Calculated properties

Calculations on the reaction O-H* + Si2H6 → O-SiH2(SiH3)* + H2 on amorphous Al2O3 with 7.2 OH per nm² (1.11 nm² cell, gas at 10 Pa) with transition-state theory on optB88-vdW//r2SCAN+rVV10 (remark: r2SCAN+rVV10 missed its lab check on sticking probabilities; includes a surface proton's move; one patch of a glass that a learned potential made; the slab has a lower form; with estimated vibrations) yield a log10 of the net rate per site in s⁻¹ at 150 °C, ignoring competing reactions of -4.3, a log10 of the net rate per site in s⁻¹ at 250 °C, ignoring competing reactions of -3.6, a log10 of the net rate per site in s⁻¹ at 350 °C, ignoring competing reactions of -3.1 and a log10 of the net rate per site in s⁻¹ at 450 °C, ignoring competing reactions of -2.8.
With transition-state theory on optB88-vdW//r2SCAN+rVV10, we obtain for the reaction O-H* + Ta(NMe2)5 → O-Ta(NMe2)4* + HNMe2 (Ta(NMe2)5 = pentakis(dimethylamido)tantalum) at a full inhibitor layer of (dimethylamino)trimethylsilane (bound by SiMe3(NMe2) + H* → SiC3H9* + C2H7N; 0.7 per nm²) on SiOCH model surface of methylated a-SiO2 (2.8 Si-CH3/nm², 1.4 OH/nm²) (1.45 nm² cell, gas at 10 Pa) (remark: not checked against measurements; one patch of a glass that a learned potential made; the slab may have a lower form; with estimated vibrations) a log10 of the net rate per site in s⁻¹ at 150 °C, ignoring competing reactions of 0.3, a log10 of the net rate per site in s⁻¹ at 250 °C, ignoring competing reactions of -0.2 and a log10 of the net rate per site in s⁻¹ at 350 °C, ignoring competing reactions of -0.4.
With transition-state theory on rev-vdW-DF2//r2SCAN+rVV10, we obtain for the reaction HfCp(OMe)3 → C8H13HfO3* + H* (by C-H scission; HfCp(OMe)3 = (cyclopentadienyl)trimethoxohafnium) at a full inhibitor layer of butanethiol (bound by BuSH → C4H9* + S* + ½ H2; 2.7 per nm²), less one molecule per cell, on bare W(110) surface (1.48 nm² cell, gas at 10 Pa) (remark: not checked against measurements; assumes that the H is carried off; with estimated vibrations) a log10 of the net rate per site in s⁻¹ at 150 °C, ignoring competing reactions of 4.1, a log10 of the net rate per site in s⁻¹ at 250 °C, ignoring competing reactions of 2.5 and a log10 of the net rate per site in s⁻¹ at 350 °C, ignoring competing reactions of 0.9.
Calculations on the reaction [C4H7O]* + Ru(EtCp)(dmpd) → dmpd* + [C4H7O]Ru(EtCp)* (Ru(EtCp)(dmpd) = (2,4-dimethylpentadienyl)(ethylcyclopentadienyl)ruthenium) at a full inhibitor layer of butanal (bound by butanal → C4H7O* + ½ H2; 3.8 per nm²) on bare Ru(0001) surface (1.57 nm² cell, gas at 10 Pa) with transition-state theory on rev-vdW-DF2//r2SCAN+rVV10 (remark: not checked against measurements; from a constrained structure, not a true saddle; the final products' energy is unknown; with estimated vibrations) yield a log10 of the net rate per site in s⁻¹ at 150 °C, ignoring competing reactions of -57.1, a log10 of the net rate per site in s⁻¹ at 250 °C, ignoring competing reactions of -46.4 and a log10 of the net rate per site in s⁻¹ at 350 °C, ignoring competing reactions of -39.1.
Calculations on the reaction [C5H7O2]* + MoO2Br2 → Br* + [C5H7O2]MoO2Br at a full inhibitor layer of acetylacetone (enol) (bound by Hacac + NH2* → C5H7O2* + NH3; 3.4 per nm²), less one molecule per cell, on a-Si3N4 with an areal density of 4.3 per nm² for NH2 and 4.3 per nm² for NH (1.16 nm² cell, gas at 10 Pa) with transition-state theory on optB88-vdW//r2SCAN+rVV10 (remark: not checked against measurements; its edge-sharing tetrahedra may be unusually reactive; one patch of a glass that a learned potential made; the slab has a lower form; with estimated vibrations) yield a log10 of the net rate per site in s⁻¹ at 250 °C, ignoring competing reactions of -16.4, a log10 of the net rate per site in s⁻¹ at 400 °C, ignoring competing reactions of -12.8 and a log10 of the net rate per site in s⁻¹ at 550 °C, ignoring competing reactions of -10.5.
Calculations on the reaction HfCl4 → HfCl3* + Cl* at a full inhibitor layer of ethanethiol (bound by EtSH + OH* → C2H5S* + H2O; 3.3 per nm²) on a-HfO2 (6.7 OH/nm²) (1.19 nm² cell, gas at 10 Pa) with transition-state theory on rev-vdW-DF2//r2SCAN+rVV10 (remark: not checked against measurements; from a constrained structure, not a true saddle; one patch of a glass that a learned potential made; the product can fall back, so it assumes a further step that takes 1 s; the top may be a constrained point on the way into the layer; with estimated vibrations) yield a log10 of the net rate per site in s⁻¹ at 150 °C, ignoring competing reactions of -3.0, a log10 of the net rate per site in s⁻¹ at 250 °C, ignoring competing reactions of -4.9 and a log10 of the net rate per site in s⁻¹ at 350 °C, ignoring competing reactions of -6.3.
With transition-state theory on rev-vdW-DF2//r2SCAN+rVV10, we obtain for the reaction [C4H7O]* + Ru(chd)(CO)3 → [C4H7O]Ru(chd)(CO)2* + CO (Ru(chd)(CO)3 = tricarbonyl(1,3-cyclohexadiene)ruthenium) at a full inhibitor layer of butanal (bound by butanal → C4H7O* + ½ H2; 5.6 per nm²), less one molecule per cell, on bare TiN(100) (1.78 nm² cell, gas at 10 Pa) (remark: not checked against measurements; its electronic state is in doubt; with estimated vibrations) a log10 of the net rate per site in s⁻¹ at 150 °C, ignoring competing reactions of -30.2, a log10 of the net rate per site in s⁻¹ at 250 °C, ignoring competing reactions of -25.0 and a log10 of the net rate per site in s⁻¹ at 350 °C, ignoring competing reactions of -21.4.
With transition-state theory on rev-vdW-DF2//r2SCAN+rVV10, we obtain for the reaction [C5HF6O2]* + Mo(CO)6 → [C5HF6O2]Mo(CO)5* + CO at a full inhibitor layer of hexafluoroacetylacetone (enol) (bound by Hhfac → C5HO2F6* + ½ H2; 2.6 per nm²) on bare Mo(110) (1.54 nm² cell, gas at 10 Pa) (remark: not checked against measurements; a higher saddle may lie on the way; an unconfirmed saddle; with estimated vibrations) a log10 of the net rate per site in s⁻¹ at 150 °C, ignoring competing reactions of -39.8, a log10 of the net rate per site in s⁻¹ at 250 °C, ignoring competing reactions of -32.6 and a log10 of the net rate per site in s⁻¹ at 350 °C, ignoring competing reactions of -27.7.
With transition-state theory on r2SCAN+rVV10, we obtain for the reaction Ru(tmm)(CO)3 → Ru(tmm)(CO)2* + CO* (Ru(tmm)(CO)3 = tricarbonyl(trimethylenemethane)ruthenium) at a full inhibitor layer of 1,3-dimethylimidazol-2-ylidene (bound by IMe → C5H7N2* + ½ H2; 3.4 per nm²), less one molecule per cell, on bare Cu(111) surface (1.48 nm² cell, gas at 10 Pa) (remark: not checked against measurements; the inhibitors move aside, over an unknown barrier; the product can fall back, so it assumes a further step that takes 1 s; with estimated vibrations) a log10 of the net rate per site in s⁻¹ at 150 °C, ignoring competing reactions of -8.1, a log10 of the net rate per site in s⁻¹ at 250 °C, ignoring competing reactions of -9.1 and a log10 of the net rate per site in s⁻¹ at 350 °C, ignoring competing reactions of -9.7.
Calculations on the reaction N-H* + MoO2(acac)2 → N-MoO2(acac)* + Hacac (MoO2(acac)2 = bis(acetylacetonato)dioxomolybdenum) on AlN(0001) fully covered by NH2 and NH3 in a 3:1 ratio, one per top Al site (1.00 nm² cell, gas at 10 Pa) with transition-state theory on HSE06-D3(BJ)//r2SCAN+rVV10 (remark: r2SCAN+rVV10 missed its lab check on sticking probabilities; a higher saddle may lie on the way; an unconfirmed saddle; an upper limit; crowded by its periodic images; from a constrained structure, not a true saddle; other bonds change too; the polar slab has an unscreened field) yield a log10 of the net rate per site in s⁻¹ at 150 °C, ignoring competing reactions of -10.8, a log10 of the net rate per site in s⁻¹ at 250 °C, ignoring competing reactions of -9.4, a log10 of the net rate per site in s⁻¹ at 350 °C, ignoring competing reactions of -8.4 and a log10 of the net rate per site in s⁻¹ at 450 °C, ignoring competing reactions of -7.7.
Calculations on the reaction Si-H* + SiHCl3 → Si-Cl* + SiH2Cl2 on Si0.5Ge0.5(100)-2×1 surface with one hydrogen atom bonded to each end of every dimer (1.22 nm² cell, gas at 10 Pa) with transition-state theory on optB88-vdW//r2SCAN+rVV10 (remark: r2SCAN+rVV10 missed its lab check on sticking probabilities; one random arrangement of the alloy; with estimated vibrations) yield a log10 of the net rate per site in s⁻¹ at 150 °C, ignoring competing reactions of -13.1, a log10 of the net rate per site in s⁻¹ at 250 °C, ignoring competing reactions of -10.6, a log10 of the net rate per site in s⁻¹ at 350 °C, ignoring competing reactions of -8.8 and a log10 of the net rate per site in s⁻¹ at 450 °C, ignoring competing reactions of -7.6.
With transition-state theory on rev-vdW-DF2//r2SCAN+rVV10, we obtain for the reaction Ru(tmm)(CO)3 → Ru(tmm)(CO)2* + CO* (with further changes of bonds; Ru(tmm)(CO)3 = tricarbonyl(trimethylenemethane)ruthenium) on unpassivated (010)-oriented NiSi (Pnma axes, with b the smallest lattice constant) (1.13 nm² cell, gas at 10 Pa) (remark: this method missed its lab check on sticking probabilities; a lower, reacted state exists; other bonds change too; the adsorbed molecule has a nearly broken bond; the product can fall back, so it assumes a further step that takes 1 s; the slab has a lower form) a log10 of the net rate per site in s⁻¹ at 150 °C, ignoring competing reactions of 2.7, a log10 of the net rate per site in s⁻¹ at 250 °C, ignoring competing reactions of 1.4, a log10 of the net rate per site in s⁻¹ at 350 °C, ignoring competing reactions of -1.3 and a log10 of the net rate per site in s⁻¹ at 450 °C, ignoring competing reactions of -3.3.
Calculations on the reaction Si-H* + SiH2I2 → Si-SiH2I* + HI on Si(100)-(2×1), with one H on each dimer atom (1.18 nm² cell, gas at 10 Pa) with transition-state theory on rev-vdW-DF2//r2SCAN+rVV10 (remark: this method missed its lab check on sticking probabilities; an upper limit; other bonds change too; the saddle may be that of another motion; with estimated vibrations) yield a log10 of the net rate per site in s⁻¹ at 150 °C, ignoring competing reactions of -13.8, a log10 of the net rate per site in s⁻¹ at 250 °C, ignoring competing reactions of -11.2, a log10 of the net rate per site in s⁻¹ at 350 °C, ignoring competing reactions of -9.4 and a log10 of the net rate per site in s⁻¹ at 450 °C, ignoring competing reactions of -8.1.
Calculations on the reaction Si(nPr)(OMe)3 → Si(nPr)(OMe)2* + OMe* (Si(nPr)(OMe)3 = trimethoxy(propyl)silane) on a-TiO2 (4.1 OH/nm²) (1.46 nm² cell, gas at 10 Pa) with transition-state theory on rev-vdW-DF2//r2SCAN+rVV10 (remark: this method missed its lab check on sticking probabilities; one patch of a glass that a learned potential made; the product can fall back, so it assumes a further step that takes 1 s) yield a log10 of the net rate per site in s⁻¹ at 150 °C, ignoring competing reactions of -2.6, a log10 of the net rate per site in s⁻¹ at 250 °C, ignoring competing reactions of -5.3, a log10 of the net rate per site in s⁻¹ at 350 °C, ignoring competing reactions of -7.2 and a log10 of the net rate per site in s⁻¹ at 450 °C, ignoring competing reactions of -8.5.
Calculations on the reaction O-H* + HfCl4 → O-HfCl3* + HCl at a full inhibitor layer of 3-hexyne (bound by hexyne + H* → C6H11*; 2.7 per nm²), less one molecule per cell, on amorphous MoO3, OH coverage 4.1 nm⁻² (native MoOx model) (1.46 nm² cell, gas at 10 Pa) with transition-state theory on optB88-vdW//r2SCAN+rVV10 (remark: not checked against measurements; a surface atom is drawn up, over an unknown barrier; from a constrained structure, not a true saddle; one patch of a glass that a learned potential made; the products lie above the transition state; with estimated vibrations) yield a log10 of the net rate per site in s⁻¹ at 150 °C, ignoring competing reactions of 4.1, a log10 of the net rate per site in s⁻¹ at 250 °C, ignoring competing reactions of 4.0 and a log10 of the net rate per site in s⁻¹ at 350 °C, ignoring competing reactions of 3.9.